Computed values

low-cristobalite SiO<sub>2</sub>(101) carrying 4.9 single silanol (≡Si–OH) sites per nm², etch step (*O)Si(OH)3 + H3PO4(g) → *OH + Si(OH)3(OPO(OH)2)(g) (H3PO4 breaking the last Si-O back bond; once the site has reacted with 2 H2O), computational cell spanning 1.63 nm² in the surface plane by transition-state theory on HSE06-D3(BJ)//r2SCAN+rVV10 with a CCSD(T) cluster correction (remark: r2SCAN+rVV10 missed its lab check on barriers) -> base-10 logarithm of the reaction rate in s⁻¹ per unoccupied site, starting from the gaseous reactant at 1 Torr and 250 °C -7.8, base-10 logarithm of the reaction rate in s⁻¹ per unoccupied site, starting from the gaseous reactant at 1 Torr and 600 °C -5.0, log₁₀ of the surface reaction rate constant k (s⁻¹) from the adsorbed state at 25 °C -21.5, log₁₀ of the surface reaction rate constant k (s⁻¹) from the adsorbed state at 250 °C -7.1, log₁₀ of the surface reaction rate constant k (s⁻¹) from the adsorbed state at 600 °C 0.6
Si(111) covered with adsorbed hydrogen, reaction SiHCl3(g) + H* → SiHCl2* + HCl(g) (exchange with a surface group; the two bonds swap partners) at a surface Si atom, calculated in a cell of 1.15 square nanometers by transition-state theory on r2SCAN+rVV10 (remark: not checked against measurements) -> base-10 logarithm of the forward reaction rate (s⁻¹ per vacant site) for the gaseous reactant at 1 Torr and 400 °C -13.1, base-10 logarithm of the forward reaction rate (s⁻¹ per vacant site) for the gaseous reactant at 1 Torr and 600 °C -9.6, base-10 logarithm of the forward reaction rate (s⁻¹ per vacant site) for the gaseous reactant at 1 Torr and 800 °C -7.4, base-10 logarithm of the forward reaction rate (s⁻¹ per vacant site) for the gaseous reactant at 1 Torr and 1000 °C -5.9, log10 k for the surface reaction of the adsorbed reactant (k in s⁻¹, 400 °C) -3.7, log10 k for the surface reaction of the adsorbed reactant (k in s⁻¹, 600 °C) 0.0
clean Si(001)-2×1, reaction SnH4(g) → SnH3* + H* (dissociative adsorption) at neighbouring atoms of two dimers in one row (bare Ge and bare Ge), 2.36 nm² cell by transition-state theory on r2SCAN+rVV10 (remark: this method missed its lab check on barriers; a barrierless path may exist; a state with two lone dangling bonds may have a lower, spin-polarized form) -> log₁₀ of the rate of crossing the barrier from the gas, per free site, in s⁻¹, at p = 1 Torr and T = 600 °C 4.2, log₁₀ of the rate of crossing the barrier from the gas, per free site, in s⁻¹, at p = 1 Torr and T = 800 °C 3.9, log₁₀ of the rate of crossing the barrier from the gas, per free site, in s⁻¹, at p = 1 Torr and T = 1000 °C 3.8, log10 k (s⁻¹) for barrier crossing from the adsorbed state, 400 °C 10.6, log10 k (s⁻¹) for barrier crossing from the adsorbed state, 600 °C 10.9, log10 k (s⁻¹) for barrier crossing from the adsorbed state, 800 °C 11.1